Simulation summary

With r2SCAN+rVV10, we obtain for HfZr2Se4S2 [P3m1] a ΔEf of -1.64 eV atom⁻¹.
Calculations on Bi2 Cs2 Pd1 [Cmcm, orthorhombic] with GGA-PBE yield a net magnetization of 0.00 Bohr magnetons per atom.
With r2SCAN+D4, we obtain for tsumoite (bismuth monotelluride) a net magnetization of 0.00 Bohr magnetons per atom.
With GGA-PBE, we obtain for Bi1 K1 Sr1 [P4/nmm, tetragonal] a ΔEf of -0.68 eV atom⁻¹.
Calculations on K1 O7 Sb1 Zn4 [P63mc, hexagonal] with r2SCAN meta-GGA yield a calculated direct gap Eg^dir of 1.68 eV.
With r2SCAN+U, we obtain for Ni1 O4 Sb1 [P2/c, monoclinic] a ΔEf of -1.30 eV atom⁻¹.
Calculations on Ba2 O6 Re1 Zn1 [Fm-3m, cubic] with r2SCAN meta-GGA yield a ΔEf of -2.40 eV atom⁻¹.
Calculations on magnesium iron hexahydride (Mg2FeH6) [Fm-3m, cubic] with derived from PBEsol and from the RPA on formation and cohesion (on PBE's orbitals) yield a RPA correction to the formation energy of 0.10 eV atom⁻¹.
With r2SCAN meta-GGA, we obtain for RbBiCu2F8 [I422] a current spin polarization along the optimal direction of 0.0 %, a maximum altermagnetic splitting ΔE_max of 0.00 eV, an average altermagnetic spin splitting of 0.000 eV and an energy of the lowest non-altermagnetic order relative to the lowest altermagnetic order of -1.9 meV per magnetic atom.
With r2SCAN+rVV10, we obtain for Cu1 F4 K1 [C2/c, monoclinic] a maximum on-site magnetic moment of 1.13 μB, a magnetisation μ0M of 0.00 T and a lowest energy among non-FM spin configurations, referenced to FM of -174 meV per magnetic atom.
With GGA-PBE, we obtain for Ge2 La1 Ni2 [I4/mmm, tetragonal] a theoretical density of 7.56 g/cc, an E_compound − E_competing phases of 7 meV per atom, a cohesive energy per atom of 4.93 eV atom⁻¹ and a DOS at EF of 0.85 per eV per atom.
Calculations on monoclinic double perovskite Sr2MnTeO6 with r2SCAN meta-GGA yield a theoretical density of 5.82 g/cc, an E_compound − E_competing phases of 40 meV per atom and a cohesive energy per atom of 4.94 eV atom⁻¹.